Simulation summary

α-cristobalite SiO2 (101) with a trimethylsiloxy grafting density of 2.4 nm⁻² and a surface OH density of 2.4 nm⁻², O atom (in C5H8O2; bonded to H and C; donating an H bond to O) of reacted acetylacetone (enol) (turned into C6H11O2 (with CH3 from the slab, on Si)), coverage 0.61 per nm² by HSE06 ΔSCF on r2SCAN+rVV10 geometries (remark: its lab check passed, but had no case like this; one of several forms of this termination; other products may be lower) → O 1s core ionization energy (relative to the vacuum level of the surface with no adsorbate, calibrated using one experimental peak) 537.19 eV, O 1s binding energy shift relative to the substrate peak -0.04 eV
amorphous InGaZnO4, 11 non-hydroxyl O atoms (those within 4 Å of the defect) at interstitial H (charge +1; as a hydroxyl; nearest metals In at 2.5 Å, Ga at 2.6 Å, Ga at 2.7 Å, Zn at 2.7 Å and In at 3.0 Å) by r2SCAN meta-GGA (remark: not checked against measurements; a learned potential made the glass; without the cell's charged background, about 0.2 eV higher per unit of positive charge) → initial-state contribution to the mean oxygen 1s binding-energy shift from the same atoms in the absence of the defect 0.18 eV
bare monoclinic HfO2(001) substrate, ordered monolayer of the amine C8H19N (R-NH2 → RNH2*, R = octyl), 3.79 molecules per nm², 1 per cell by rev-vdW-DF2 (remark: not checked against measurements) → grafting energy per molecule from the vapour onto the ungrafted surface (favourable when negative) -2.15 eV, SAM formation energy per area vs the unfunctionalized surface and gas-phase precursor (favorable when negative) -8.1 eV/nm²
silicon-I, interstitial zinc (Zn_i), net spin 0 μB at charge +2 and 1 μB at charge +1 by r2SCAN meta-GGA (remark: such values missed their lab check) → reorganization energy in charge state +2, from the optimized geometry of charge state +1 0.01 eV, Huang–Rhys S of the final charge state +2 after a vertical transition at the geometry of charge state +1 0.32, effective phonon energy at charge +2, +2/+1 configuration coordinate 33 meV, reorganization energy in charge state +1, from the optimized geometry of charge state +2 0.01 eV, Huang–Rhys S of the final charge state +1 after a vertical transition at the geometry of charge state +2 0.32, effective phonon energy at charge +1, +2/+1 configuration coordinate 33 meV
fluorinated α-Al2O3 (0001) slab, 15.3 bridging F per nm², 2.9 O per nm² replaced by 2 F each, reaction O(surface) + 2 HF(g) → 2 F(surface) + H2O(g), 1.37 nm² cell by RPBE//r2SCAN+rVV10 (remark: not checked against measurements; a rebuilt layer, which a real surface needn't reach) → mean ΔE_rxn from zero up to this coverage -0.47 eV, ΔEr averaged over the coverage interval starting at 2.2 nm⁻² and ending at this coverage 0.02 eV
amorphous Si3N4 with 4.3 NH2 and 4.3 NH per nm², carrying the product of Mo(CO)6 → Mo(CO)5* + CO, H2 adsorbed, 1.16 nm² cell by r2SCAN+rVV10 (remark: one patch of a glass that a learned potential made; the slab has a lower form) → change in the surface-normal dipole moment per cell on adsorption, positive if its positive end is on the vacuum side 0.00 e Å, zero-point correction to the adsorption energy, ΔE_ZPE 0.06 eV, entropy change upon adsorption within the harmonic approximation, T = 250 °C, p = 1 bar -74 J/(mol K)
(110)-oriented Mo with a (2×1) superstructure of O in threefold hollows (one O per two surface Mo atoms), reaction SiMe3(NMe2) → C5H14NSi* + H* (by C-H scission, on the surface's metal atoms; SiMe3(NMe2) = (dimethylamino)trimethylsilane), 1.12 nm² cell, gas at 10 Pa by transition-state theory on optB88-vdW//r2SCAN+rVV10 (remark: r2SCAN+rVV10 missed its lab check on sticking probabilities) → Arrhenius activation energy at 250 °C, relative to the adsorbed state 0.27 eV, log10 of the first-order rate constant for reaction of the adsorbed species, in s⁻¹, at 250 °C 12.2, log10 of the rate constant of the reverse reaction in s⁻¹ at 250 °C 12.5, log10 γ (γ = reaction probability per collision) at 250 °C -0.1